Computed values

formula; case; functional; remark; indium-115 quadrupolar coupling C_Q [MHz]; asymmetry η_Q of the quadrupole coupling tensor
a-InGaZnO4 at a low density of 5.53 g/cm³; "In atom (bonded to 5 O and 1 H; to 5 O without the defect; 2.11 Å from the defect) at an O vacancy holding two H (charge +2; as one H on metal and a hydroxyl; the missing O was bonded to 3 In and 1 Ga; nearest metals Ga at 1.9 Å, In at 2.3 Å, In at 2.4 Å, In at 2.6 Å and In at 3.5 Å)"; r2SCAN; "such values missed their lab check, which had only other elements; a learned potential made the glass; includes a lasting rearrangement of the glass"; 246; 0.66